Calculated properties

Crystal; Space group; Case; Theory; Remark; Result; lab value
Mo3Ag; Immm; -; PBEsol; -; bulk modulus 231 GPa; -
BrCsF6; No. 166; -; DD-RSH-CAM; -; calculated band gap 8.16 eV; -
Cu5Si; No. 189; -; mBEEF; -; volume 11.4 Å³ per atom; -
In2GaN3; P-3m1; +1.5% uniaxial strain along [0001]; GW (G₀W₀@HSE06); -; calculated smallest direct gap 1.556 eV; -
ordered Cs0.5Na0.5MgAs0.25P0.75; No. 107; -; PBEsol; doubtful; static dielectric constant 13.1; -
Se2TaTe2W; No. 156; -; optB86b-vdW; doubtful: it includes the strain energy of another functional's geometry; formation energy -0.40 eV per atom; -
CSi9; R3m; -; PET-MAD-S 1.6 (machine-learned potential); -; formation energy 0.19 eV per atom; -
Ba2IrO4; No. 139; applied [100]–[001] shear of +3.6%; PET-OMat-S (machine-learned potential); -; "energy relative to the unstrained cell 2.754 meV/atom; shear stress 1.472 GPa"; -
ordered HgGeP1.5As0.5; No. 5; -; revPBE0; -; volume 23.3 Å³ per atom; -
L21 AlCo2Ti; -; uniaxially strained by +2% along [110]; HSE06; doubtful; magnetic moment 0.25 μB per atom; unstrained AlCo2Ti (Fm-3m): saturation moment per atom = 0.177 μB (at 4.2 or 5 K)
Ag2CdSe3SiTe; No. 8; under biaxial strain of -3% in the (100) plane; MS2; -; calculated smallest direct gap 0.641 eV; -
CaCd2Ga2N4; No. 8; -; evGW@r2SCAN; -; calculated smallest direct gap 0.971 eV; -
NiSe; No. 166; in the NiTe lattice; rVV10; without LO-TO splitting; highest zone-center phonon 253 cm⁻¹; -
Cs2K2OI2; I4/mmm; -; LDA; -; calculated band gap 1.33 eV; -
BCHf; No. 194; -; PET-OMat-S (machine-learned potential); -; formation energy -0.34 eV per atom; -
ordered BeZnS1.75Se0.25; No. 156; -; HSE06; -; calculated band gap 3.83 eV; -
AlMg2NbO6; No. 225; -; PBEsol; -; "extinction coefficient at 193 nm 0.778; long-wavelength refractive index (mean over directions) 2.174; birefringence (extraordinary less ordinary index) 0.000"; -
ordered MoGe0.5Si1.5; No. 99; -; PBEsol; -; formation energy -0.50 eV per atom; -
HfTi3Zr4N2; Fmmm; -; PBEsol; -; formation energy -0.78 eV per atom; -
BrCl2OTa; No. 12; -; GW (G₀W₀@r2SCAN); -; calculated smallest direct gap 4.887 eV; -
NiTa; No. 129; -; PET-OMat-S (machine-learned potential); -; lowest optical phonon at the zone centre (negative if imaginary) 135.4 cm⁻¹; -
Bi2STeCl2; P3m1; +1% uniaxial strain along [0001]; LDA; -; lowest optical phonon at the zone centre (negative if imaginary) 23.81 cm⁻¹; -
AgPd3; No. 12; -; r2SCAN; -; "lattice constant a 4.814 Å; lattice constant b 2.787 Å; lattice constant c 9.347 Å; density 11.49 g/cm³; mean distance to the nearest neighbour 2.780 Å; mean distance from Pd to its 12 nearest neighbours 2.790 Å"; -
ordered Si0.25Ge0.75S2; No. 121; -; r2SCAN+D3(BJ); -; electron effective mass 0.34 electron masses; -